Relaxed structures from a DFT study of these cases:
- the reaction Pd(NMe3)* + NMe3(g) → Pd(NMe3)2* at a top Pd atom (originally bonded to 4 Cl) on α-PdCl2(110)
- the reaction Pd(NMe3)2* + 2 Cl* → Pd vacancy + PdCl2(NMe3)2(g) at a top Pd atom (originally bonded to 4 Cl) on α-PdCl2(110)
- the reaction Pd* + 2 Cl* → Pd vacancy + PdCl2(g) at a top Pd atom (originally bonded to 4 Cl) on α-PdCl2(110)
- the reaction Pd* + 2 Cl* + 2 NMe3(g) → Pd vacancy + PdCl2(NMe3)2(g) at a top Pd atom (originally bonded to 4 Cl) on α-PdCl2(110)
- the vacancy left by removing a top Pd atom (originally bonded to 4 Cl) and 2 Cl on α-PdCl2(110)
- the etch reaction PdCl2(s) + 2 NMe3(g) → PdCl2(NMe3)2(g) of bulk PdCl2 (Pnnm)
- a top Pd atom (originally bonded to 4 Cl) carrying 1 NMe3 on α-PdCl2(110)
- a top Pd atom (originally bonded to 4 Cl) carrying 2 NMe3 on α-PdCl2(110)

They can include metastable forms and reference structures, such as a clean host or a free molecule. Learned potentials proposed many of the starting structures, and made any amorphous part.

A slab (C6Cl48H18N2Pd24), relaxed in r2SCAN+rVV10 with the first 20 atoms held:
98
Lattice="13.2985 0 0 6.4494 11.6299 0 0 0 30" pbc="T T F"
Cl 9.604 1.729 6
Cl 7.892 4.637 6
Cl 6.179 7.544 6
Cl 17.766 10.452 6
Cl 6.134 1.641 6.928
Cl 4.422 4.548 6.93
Cl 16.008 7.456 6.928
Cl 14.296 10.364 6.93
Pd 11.44 0.853 7.105
Pd 3.921 2.296 7.088
Pd 9.727 3.76 7.105
Pd 15.507 5.203 7.088
Pd 8.015 6.668 7.105
Pd 13.795 8.111 7.088
Pd 6.303 9.575 7.104
Pd 12.083 11.018 7.088
Cl 3.413 0.039 7.16
Cl 1.701 2.946 7.162
Cl 13.287 5.854 7.16
Cl 11.575 8.761 7.162
Cl 9.891 5.815 8.15
Cl 11.587 2.897 8.169
Cl 8.165 8.713 8.171
Cl 6.465 11.625 8.153
Cl 6.897 4.059 9.474
Cl 5.115 6.941 9.541
Cl 16.75 9.87 9.486
Cl 8.545 1.12 9.552
Cl 3.381 3.923 10.436
Cl 14.961 6.83 10.444
Cl 13.26 9.728 10.449
Cl 5.102 1.016 10.517
Pd 14.459 4.57 10.529
Pd 10.41 0.261 10.621
Pd 2.882 1.668 10.573
Cl 13.962 2.314 10.597
Pd 8.701 3.167 10.626
Pd 6.986 6.079 10.608
Pd 12.745 7.474 10.568
Pd 5.27 8.986 10.616
Pd 11.047 10.389 10.603
Cl 12.241 5.218 10.678
Cl 10.535 8.139 10.71
Cl 8.838 11.047 10.74
Cl 8.839 5.219 11.685
Cl 18.728 11.035 11.697
Cl 10.507 2.263 11.775
Cl 7.079 8.099 11.753
Cl 5.851 3.395 12.784
Cl 15.705 9.199 12.849
Cl 7.445 0.396 12.94
Cl 3.978 6.244 12.943
Cl 13.799 5.794 13.861
Cl 14.04 2.586 13.98
Pd 17.439 8.264 14.043
Pd 7.491 2.414 14.072
Pd 5.778 5.321 14.069
Pd 11.677 6.67 14.093
Cl 12.418 8.911 14.107
Pd 15.684 11.148 14.085
Cl 9.546 7.637 14.16
Pd 10.299 9.836 14.306
Cl 8.205 10.882 14.261
Cl 10.868 4.57 14.385
Pd 2.642 1.43 14.586
Cl 4.638 0.301 14.886
Cl 7.535 4.407 15.248
Cl 17.514 10.268 15.225
Cl 5.788 7.272 15.337
Cl 9.096 1.412 15.418
Cl 3.582 3.344 15.413
H 14.94 7.286 15.48
Pd 13.88 4.243 15.623
H 11.762 2.085 15.664
H 13.167 1.007 15.816
H 16.192 6.083 15.858
C 15.415 6.723 16.276
C 12.479 1.649 16.355
H 12.793 7.117 16.464
N 14.41 5.877 16.979
H 15.858 7.418 16.997
H 11.951 1.056 17.109
N 13.223 2.731 17.055
H 1.7 1.621 17.15
H 11.455 3.832 17.31
C 13.269 6.729 17.364
C 14.296 2.092 17.838
C 12.236 3.392 17.931
H 2.624 4.725 17.865
H 12.541 6.153 17.931
H 13.624 7.568 17.974
C 15.099 5.366 18.178
H 14.827 2.823 18.437
H 13.862 1.329 18.496
H 12.707 4.161 18.533
H 11.789 2.651 18.605
H 14.414 4.815 18.814
H 15.497 6.209 18.754

A slab (C6Cl48H18N2Pd24), relaxed in r2SCAN+rVV10 with the first 20 atoms held:
98
Lattice="13.2985 0 0 6.4494 11.6299 0 0 0 30" pbc="T T F"
Cl 9.604 1.729 6
Cl 7.892 4.637 6
Cl 6.179 7.544 6
Cl 17.766 10.452 6
Cl 6.134 1.641 6.928
Cl 4.422 4.548 6.93
Cl 16.008 7.456 6.928
Cl 14.296 10.364 6.93
Pd 11.44 0.853 7.105
Pd 3.921 2.296 7.088
Pd 9.727 3.76 7.105
Pd 15.507 5.203 7.088
Pd 8.015 6.668 7.105
Pd 13.795 8.111 7.088
Pd 6.303 9.575 7.104
Pd 12.083 11.018 7.088
Cl 3.413 0.039 7.16
Cl 1.701 2.946 7.162
Cl 13.287 5.854 7.16
Cl 11.575 8.761 7.162
Cl 8.185 8.724 8.145
Cl 11.59 2.899 8.169
Cl 9.884 5.81 8.163
Cl 6.452 11.621 8.17
Cl 5.156 6.955 9.442
Cl 8.549 1.105 9.512
Cl 6.848 4.008 9.491
Cl 16.696 9.818 9.524
Cl 5.087 1.014 10.391
Cl 3.382 3.926 10.427
Cl 14.965 6.831 10.427
Pd 6.996 6.065 10.547
Cl 13.25 9.74 10.467
Pd 10.387 0.231 10.612
Pd 2.872 1.671 10.562
Pd 8.688 3.143 10.602
Pd 14.461 4.58 10.591
Pd 12.752 7.482 10.62
Pd 5.275 8.97 10.577
Pd 11.034 10.39 10.587
Cl 13.959 2.326 10.746
Cl 12.253 5.23 10.742
Cl 8.816 11.049 10.704
Cl 10.539 8.14 10.782
Cl 7.155 8.113 11.621
Cl 10.522 2.258 11.716
Cl 8.803 5.186 11.684
Cl 18.677 10.989 11.723
Cl 4.128 6.326 12.781
Cl 7.445 0.431 12.917
Cl 5.771 3.366 12.871
Cl 15.585 9.136 12.95
Cl 4.181 0.292 13.904
Cl 2.469 3.22 13.851
Pd 5.913 5.413 13.935
Pd 1.973 0.981 14.007
Pd 7.543 2.454 14.027
Pd 17.465 8.299 13.98
Cl 13.861 6.09 14.12
Pd 11.684 6.723 14.14
Cl 12.258 9.002 14.131
Pd 10.056 9.678 14.117
Pd 15.68 11.152 14.056
Cl 10.998 4.566 14.171
Cl 9.472 7.468 14.329
Cl 7.843 10.389 14.255
Cl 13.182 1.819 14.445
H 3.158 5.427 15.141
Cl 6.026 7.435 15.07
Cl 7.581 4.448 15.218
Cl 17.457 10.245 15.248
Cl 9.25 1.499 15.262
H 4.263 3.277 15.492
Pd 14.481 3.251 15.808
H 11.412 3.037 16.022
C 3.083 5.525 16.219
H 15.528 6.163 16.443
C 4.073 3.332 16.558
H 12.277 5.114 16.592
H 4.004 5.97 16.61
H 11.958 1.549 16.843
N 2.885 4.19 16.832
H 3.889 2.329 16.942
C 11.771 2.614 16.955
H 4.947 3.767 17.054
N 13.02 3.307 17.362
C 12.685 4.739 17.531
H 11.022 2.777 17.737
H 13.572 5.312 17.787
C 2.864 4.38 18.292
H 11.938 4.848 18.327
H 13.799 1.685 18.45
C 13.436 2.694 18.638
H 3.78 4.902 18.59
H 15.315 4.988 18.594
H 2.843 3.414 18.79
H 14.205 3.282 19.119
H 12.572 2.644 19.308

A slab (C6Cl48H18N2Pd24), relaxed in r2SCAN+rVV10 with the first 20 atoms held:
98
Lattice="13.2985 0 0 6.4494 11.6299 0 0 0 30" pbc="T T F"
Cl 9.604 1.729 6
Cl 7.892 4.637 6
Cl 6.179 7.544 6
Cl 17.766 10.452 6
Cl 6.134 1.641 6.928
Cl 4.422 4.548 6.93
Cl 16.008 7.456 6.928
Cl 14.296 10.364 6.93
Pd 11.44 0.853 7.105
Pd 3.921 2.296 7.088
Pd 9.727 3.76 7.105
Pd 15.507 5.203 7.088
Pd 8.015 6.668 7.105
Pd 13.795 8.111 7.088
Pd 6.303 9.575 7.104
Pd 12.083 11.018 7.088
Cl 3.413 0.039 7.16
Cl 1.701 2.946 7.162
Cl 13.287 5.854 7.16
Cl 11.575 8.761 7.162
Cl 8.19 8.728 8.137
Cl 11.58 2.894 8.183
Cl 9.888 5.811 8.159
Cl 6.451 11.62 8.172
Cl 5.165 6.961 9.409
Cl 8.513 1.086 9.532
Cl 6.854 4.015 9.46
Cl 16.687 9.821 9.506
Cl 5.073 1.005 10.428
Cl 3.364 3.916 10.396
Cl 13.23 9.723 10.427
Pd 6.999 6.07 10.523
Cl 14.95 6.821 10.466
Pd 10.355 0.217 10.626
Pd 2.859 1.663 10.578
Pd 8.664 3.131 10.606
Pd 14.448 4.569 10.607
Pd 12.735 7.47 10.63
Pd 5.268 8.972 10.555
Pd 11.019 10.379 10.596
Cl 13.945 2.316 10.733
Cl 12.246 5.22 10.833
Cl 10.523 8.128 10.758
Cl 8.807 11.044 10.761
Cl 7.152 8.121 11.593
Cl 8.799 5.181 11.668
Cl 18.653 10.978 11.725
Cl 10.46 2.226 11.767
Cl 4.142 6.344 12.711
Cl 5.775 3.377 12.792
Cl 7.348 0.372 12.94
Cl 15.56 9.123 12.909
Pd 5.907 5.412 13.881
Pd 1.981 1.006 14.05
Cl 2.561 3.218 13.96
Pd 17.436 8.289 13.952
Cl 4.171 0.269 14.077
Pd 7.431 2.395 14.054
Cl 12.189 8.952 14.12
Pd 9.997 9.663 14.145
Pd 15.566 11.091 14.099
Pd 11.598 6.684 14.225
Cl 9.389 7.446 14.227
Cl 13.184 1.912 14.268
Cl 10.903 4.526 14.288
Cl 7.797 10.423 14.308
Cl 13.777 6.064 14.393
Cl 6.007 7.434 15.027
Cl 7.49 4.396 15.23
H 3.912 4.707 15.301
Cl 17.363 10.201 15.277
Cl 8.993 1.364 15.413
H 16.02 6.014 15.485
Pd 14.336 3.35 15.743
H 11.269 2.649 15.988
C 3.367 5.315 16.014
H 12.134 1.227 16.62
H 3.826 2.797 16.635
H 4.087 5.863 16.629
H 11.756 4.793 16.712
C 11.755 2.217 16.856
N 2.548 4.446 16.9
N 12.862 3.108 17.285
C 3.443 3.405 17.453
H 14.764 6.126 17.525
C 12.235 4.409 17.612
H 11.035 2.152 17.68
H 4.284 3.88 17.972
H 12.972 5.121 17.961
C 15.38 5.345 17.97
H 2.901 2.77 18.15
H 13.882 1.512 18.187
H 11.482 4.255 18.392
H 16.249 5.809 18.448
C 13.463 2.476 18.474
H 14.822 4.81 18.73
H 14.243 3.096 18.9
H 12.688 2.32 19.233

A slab (C6Cl48H18N2Pd24), relaxed in r2SCAN+rVV10 with the first 20 atoms held:
98
Lattice="13.2985 0 0 6.4494 11.6299 0 0 0 30" pbc="T T F"
Cl 9.604 1.729 6
Cl 7.892 4.637 6
Cl 6.179 7.544 6
Cl 17.766 10.452 6
Cl 6.134 1.641 6.928
Cl 4.422 4.548 6.93
Cl 16.008 7.456 6.928
Cl 14.296 10.364 6.93
Pd 11.44 0.853 7.105
Pd 3.921 2.296 7.088
Pd 9.727 3.76 7.105
Pd 15.507 5.203 7.088
Pd 8.015 6.668 7.105
Pd 13.795 8.111 7.088
Pd 6.303 9.575 7.104
Pd 12.083 11.018 7.088
Cl 3.413 0.039 7.16
Cl 1.701 2.946 7.162
Cl 13.287 5.854 7.16
Cl 11.575 8.761 7.162
Cl 11.575 2.89 8.188
Cl 9.885 5.811 8.161
Cl 8.174 8.718 8.161
Cl 6.459 11.625 8.161
Cl 6.891 4.03 9.477
Cl 5.16 6.94 9.483
Cl 16.752 9.853 9.482
Cl 8.521 1.089 9.575
Cl 5.047 1.018 10.392
Cl 3.342 3.926 10.405
Cl 14.924 6.837 10.373
Cl 13.213 9.736 10.428
Pd 10.383 0.23 10.645
Pd 2.833 1.674 10.569
Pd 14.424 4.585 10.578
Pd 7.003 6.06 10.588
Pd 12.713 7.481 10.607
Pd 5.284 8.969 10.593
Pd 11.001 10.391 10.591
Cl 13.922 2.332 10.747
Pd 8.677 3.134 10.651
Cl 12.214 5.228 10.749
Cl 8.786 11.049 10.745
Cl 10.504 8.144 10.802
Cl 8.826 5.184 11.717
Cl 7.117 8.087 11.703
Cl 18.704 10.999 11.711
Cl 10.452 2.219 11.831
Cl 5.716 3.415 12.771
Cl 4.017 6.331 12.789
Cl 15.609 9.224 12.805
Cl 7.271 0.387 12.941
Cl 2.304 3.181 13.918
Pd 5.81 5.415 13.921
Cl 13.923 6.212 13.909
Cl 4.111 0.296 13.972
Pd 1.893 0.926 14.022
Pd 7.366 2.42 14.033
Pd 17.375 8.315 13.965
Cl 12.245 9.035 14.061
Pd 15.528 11.143 14.067
Pd 11.74 6.751 14.201
Pd 10.038 9.666 14.178
Cl 13.046 1.664 14.309
Cl 7.812 10.326 14.349
Cl 11.169 4.578 14.486
Cl 9.514 7.445 14.471
Cl 7.514 4.446 15.151
H 16.062 5.599 15.179
Cl 5.849 7.389 15.151
Cl 17.361 10.277 15.217
Cl 8.865 1.369 15.438
H 3.86 4.289 15.689
Pd 14.144 3.159 15.76
C 3.194 5.077 16.029
H 11.547 1.349 16.169
H 11.056 3.029 16.442
H 14.175 6.161 16.481
H 3.756 5.786 16.646
C 11.492 2.144 16.9
N 15.401 4.504 16.861
H 13.593 0.543 16.966
C 14.613 5.661 17.345
N 12.854 2.467 17.399
H 3.356 2.972 17.554
H 10.879 1.811 17.745
C 13.501 1.205 17.825
H 15.282 6.353 17.869
C 2.763 3.787 17.967
H 13.833 5.343 18.023
H 1.192 1.406 18.232
H 12.1 4.228 18.255
H 3.426 4.476 18.504
H 12.885 0.719 18.591
C 12.634 3.332 18.57
H 2.037 3.387 18.667
H 13.567 3.6 19.054
H 12.016 2.794 19.297

A molecule (C6Cl2H18N2Pd), relaxed in r2SCAN+rVV10:
29
C6Cl2H18N2Pd
Pd 0.002 -0.002 -0.001
Cl 1.598 1.677 0.041
Cl -1.572 -1.701 -0.057
N 0.604 -0.705 1.917
C 1.066 -2.104 1.771
C -0.569 -0.656 2.819
C 1.693 0.057 2.567
H 0.266 -2.708 1.355
H 1.364 -2.49 2.753
H 1.924 -2.122 1.102
H -0.9 0.378 2.907
H -1.369 -1.261 2.406
H -0.279 -1.029 3.808
H 1.898 -0.402 3.541
H 1.393 1.092 2.698
H 2.584 0.032 1.947
N -0.606 0.706 -1.916
C -1.023 2.12 -1.777
C -1.727 -0.026 -2.545
C 0.555 0.614 -2.831
H -1.872 2.17 -1.097
H -1.323 2.505 -2.759
H -0.2 2.703 -1.378
H -1.939 0.44 -3.514
H -2.604 0.022 -1.908
H -1.458 -1.068 -2.683
H 0.268 0.994 -3.818
H 0.849 -0.431 -2.919
H 1.38 1.193 -2.428

A molecule (C6Cl2H18N2Pd, net moment 2 μB), relaxed in r2SCAN+rVV10:
29
C6Cl2H18N2Pd
Pd -1.062 -0.243 -0.801
Cl -1.425 -2.551 -0.428
Cl -1.444 1.895 -1.74
N -1.159 0.421 1.332
C -0.782 -0.637 2.278
C -2.593 0.726 1.453
C -0.355 1.627 1.555
H -1.375 -1.525 2.079
H -0.943 -0.29 3.307
H 0.269 -0.886 2.146
H -2.851 1.509 0.742
H -3.166 -0.174 1.234
H -2.822 1.06 2.473
H -0.544 2.026 2.56
H -0.606 2.37 0.801
H 0.702 1.372 1.477
N 1.088 -0.437 -1.385
C 1.764 0.858 -1.526
C 0.947 -1.085 -2.698
C 1.819 -1.307 -0.457
H 1.191 1.492 -2.197
H 2.78 0.707 -1.913
H 1.823 1.345 -0.554
H 1.936 -1.245 -3.147
H 0.44 -2.04 -2.572
H 0.36 -0.438 -3.35
H 1.92 -0.801 0.502
H 1.266 -2.234 -0.322
H 2.823 -1.516 -0.849
